[r2SCAN+rVV10] Zn2NpI8 in C2/m, no. 12: Zn-site V_zz = -4.46 ×10²¹ V/m², EFG asymmetry parameter η at the Zn site = 0.05, Zn quadrupolar coupling magnitude = 13.1 MHz, highest ν_NQR(Zn) = 3.94 MHz
[r2SCAN] Hf3NbPd2 in P4/mmm, no. 123: ω_p = 4.62 eV, root-mean-square Fermi velocity = 3.86 ×10⁵ m/s, ρ·λ = 9.57 ×10⁻¹⁶ Ω m², minimum plasma energy ħω_p = 3.77 eV, ħω_p (max) = 4.99 eV, product of resistivity and electron mean free path along the most favourable axis = 8.25 ×10⁻¹⁶ Ω m²
[r2SCAN] La2Fe2Ga2C in C2/m, no. 12: shortest Fe–C bond length = 1.82 angstrom, shortest Fe–Ga bond length = 2.46 angstrom, shortest La–C bond length = 2.77 angstrom
[r2SCAN+U] Sr6Mn5O15 in R32, no. 155: shortest Mn–O bond length = 1.83 angstrom, shortest Sr–O bond length = 2.46 angstrom